First-principles data

r2SCAN predicts that KSr₃Ti₂Ta₂O₁₂ (R3̄m, No. 166) has a net magnetization of 0.00 Bohr magnetons per atom.
r2SCAN predicts that Ag₆Zn₂Si (Imm2, No. 44) has a net magnetization of 0.00 Bohr magnetons per atom.
r2SCAN+rVV10 gives In2Se (P-3m1) a net magnetization of 0.00 Bohr magnetons per atom.
r2SCAN+rVV10 predicts that Th₃O₄S (R3̄m, No. 166) has a net magnetization of 0.00 Bohr magnetons per atom.
r2SCAN gives Cs₂Au₃ (Immm, No. 71) a net magnetization of 0.00 Bohr magnetons per atom.
r2SCAN gives Ca₂Ga₂O₅ (Ima2, No. 46) a net magnetization of 0.00 Bohr magnetons per atom.
HSE06 gives MgNb2O6 (Pbcn) a net magnetization of 0.00 Bohr magnetons per atom.
r2SCAN+rVV10 predicts that TlHg2Cl5 (P21/m) has a net magnetization of 0.00 Bohr magnetons per atom.
r2SCAN gives GaVO4 (P21/c) a net magnetization of 0.00 Bohr magnetons per atom.
r2SCAN+U gives RuWO₄ (Cmmm, No. 65) a net magnetization of 0.00 Bohr magnetons per atom.
r2SCAN predicts that LiNb₂O₄ (P3̄m1, No. 164) has a net magnetization of 0.00 Bohr magnetons per atom.
r2SCAN+U gives MnV₅O₁₂ (P2/c, No. 13) a net magnetization of 0.44 Bohr magnetons per atom.
r2SCAN+U gives Ca₄CrV₃O₁₂ (R3̄, No. 148) a net magnetization of 0.25 Bohr magnetons per atom.
HSE06 gives Cs2HgCdZnSnSb4 (C222) a net magnetization of 0.00 Bohr magnetons per atom.
r2SCAN+rVV10 predicts that Mg₂Sb₂Te₅ (P3̄m1, No. 164) has a net magnetization of 0.00 Bohr magnetons per atom.
r2SCAN gives LaBO₃ (Cc, No. 9) a net magnetization of 0.00 Bohr magnetons per atom.
r2SCAN gives Sn₂OF₅ (C2, No. 5) a net magnetization of 0.00 Bohr magnetons per atom.
r2SCANh predicts that Zn₃As₂ (Cmcm, No. 63) has a net magnetization of 0.00 Bohr magnetons per atom.
r2SCAN+D4 gives SbOF (P2₁/c, No. 14) a net magnetization of 0.00 Bohr magnetons per atom.
r2SCAN+rVV10 predicts that ZnBe₃Te₄ (P4̄3m, No. 215) has a net magnetization of 0.00 Bohr magnetons per atom.
vdW-DF3-opt2 predicts that Nb2In2CS2 (R-3m) has a net magnetization of 0.00 Bohr magnetons per atom.
r2SCAN gives Cu₂HgTiTe₄ (P4̄2m, No. 111) a net magnetization of 0.00 Bohr magnetons per atom.
r2SCANh gives LiTaSF₄ (Imm2, No. 44) a net magnetization of 0.00 Bohr magnetons per atom.
r2SCAN predicts that La4LuBiV6O24 (C2) has a net magnetization of 0.00 Bohr magnetons per atom.
r2SCAN+rVV10 gives Ag₃Sc₇O₁₂ (P3̄1m, No. 162) a net magnetization of 0.00 Bohr magnetons per atom.
r2SCAN gives Zn₂PtO₃ (P4̄m2, No. 115) a net magnetization of 0.00 Bohr magnetons per atom.
r2SCAN gives Sr₃Co(CN)₃ (P6₃/m, No. 176) a net magnetization of 0.00 Bohr magnetons per atom.
r2SCAN gives Mg₃AuGa₃ (C2/m, No. 12) a net magnetization of 0.00 Bohr magnetons per atom.
r2SCAN gives Au5Si3 (C2/m) a net magnetization of 0.00 Bohr magnetons per atom.
HSE06 gives CdInPS (Pmn2₁, No. 31) a net magnetization of 0.00 Bohr magnetons per atom.
r2SCAN gives TlBaPrSc₂Se₂S₄ (Cc, No. 9) (remark: 4f moments left out) a net magnetization of 0.00 Bohr magnetons per atom.
r2SCAN predicts that NaMgScSe₃ (R3m, No. 160) has a net magnetization of 0.00 Bohr magnetons per atom.